First-principles data

With B3LYP-D4/C-PCM, we obtain for the second intermediate in the aqueous cleavage of the Zr-N bond of Zr(OH)3-NHZr(OH)3 (a cluster model of the oxidised surface of a nitride of Zr) by HF2⁻ (3 further explicit waters, etchant at 1 mol/L, a path on which the metal first binds the new group; at this point: with the bond whole and a new group other than water on the metal) a Zr(central)–N(leaving) bond length of 2.293 angstrom.
Calculations on gaseous Zr(NMe2)3(OCH2CF3) with PBE0-D3(BJ) yield a Zr-N bond length (central atom to ligand) of 2.032 angstrom, a Zr-O bond length (central atom to ligand) of 1.978 angstrom, an IAO charge on the central Zr of 1.43 e and a QTAIM charge on the central Zr of 2.44 e.
Calculations on the first transition state in the aqueous cleavage of the Zr-N bond of Zr(OH)3-NHZr(OH)3 (a cluster model of the oxidised surface of a nitride of Zr) by F⁻ (3 further explicit waters, etchant at 1 mol/L, a path on which the metal first binds the new group; at this point: Zr-F forms) with B3LYP-D4/C-PCM yield a Zr(central)–N(leaving) bond length of 2.294 angstrom, an imaginary frequency magnitude of 108 cm-1, a Zr-F distance (forming bond) of 2.875 angstrom and a bond angle between the attacking and departing groups of 89 deg.
Calculations on the transition state of the gas-phase reaction Zr(N(CH3)2)4 + cyclo[NHSiH2NHSiH2] → Zr(cyclo[NSiH2NHSiH2])(N(CH3)2)3 + HN(CH3)2 (singlet path; second reactant: a molecular model of a silazane ring of two Si; surface modeled: silicon nitride) with ωB97X-D3(BJ) yield a breaking zirconium–nitrogen bond distance of 2.24 angstrom, an order of the breaking zirconium-nitrogen bond from Mayer analysis of 0.57, a breaking hydrogen–nitrogen bond distance of 1.22 angstrom, an order of the breaking hydrogen-nitrogen bond from Mayer analysis of 0.50, a Zr-N distance (forming bond) of 2.36 angstrom and a Mayer bond order of the developing zirconium–nitrogen bond of 0.40.
Calculations on the product complex of the gas-phase reaction Zr(N(CH3)2)4 + Si(NH2)4 → Zr(NHSi(NH2)3)(N(CH3)2)3 + HN(CH3)2 (singlet; second reactant: a molecular model of an amino group; surface modeled: silicon nitride) with ωB97X-D3(BJ) yield a r(Zr–N) of the scissile bond of 2.50 angstrom, a Zr–N Mayer BO (bond cleaved in the reaction) of 0.27, a r(H–N) of the scissile bond of 2.78 angstrom, a H–N Mayer BO (bond cleaved in the reaction) of 0.00, a d(Zr–N) for the bond formed by the reaction of 2.17 angstrom and a MBO(Zr–N) for the bond formed during the reaction of 0.77.
With B3LYP-D4/C-PCM, we obtain for the second transition state in the aqueous cleavage of the Zr-N bond of Zr(OH)3-NH2 (a cluster model of the oxidised surface of a nitride of Zr) by HF (3 further explicit waters, etchant at 1 mol/L, a path on which the metal first binds the new group; at this point: Zr-N breaks) a Zr(central)–N(leaving) bond length of 3.143 angstrom and an imaginary frequency magnitude of 86 cm-1.
With ωB97X-D3(BJ), we obtain for the gas-phase reaction Zr(N(CH3)2)4 + Si(NH2)4 → Zr(NHSi(NH2)3)(N(CH3)2)3 + HN(CH3)2 (second reactant: a molecular model of an amino group; surface modeled: silicon nitride) (remark: the new group bends back onto the metal, which a surface may not allow) a Zr-N distance (new bond, first product) of 2.11 angstrom, a Mayer bond index for the Zr-N bond formed in the first product of 0.81 and a q_Zr (Hirshfeld, product 1) of 0.66 e.
Calculations on the transition state in the aqueous cleavage of the Zr-N bond of ZrF3-NHZr(OH)3 (a cluster model of the oxidised surface of a nitride of Zr) by OH⁻ (3 further explicit waters, etchant at 1 mol/L, hydrolysis; at this point: Zr-N breaks) with B3LYP-D4/C-PCM yield a Zr(central)–N(leaving) bond length of 3.642 angstrom and an imaginary frequency magnitude of 46 cm-1.